First-principles data

[Meep, on r²SCAN] Ti3CBi (Cmcm): dense-line contrast of the mask = 92.2 %, mask-induced best-focus difference between two pitches = 9.5 nm
[DFT (r2SCAN)] Sc3MgAu4 (11-20) (R-3m): electron work function = 3.77 eV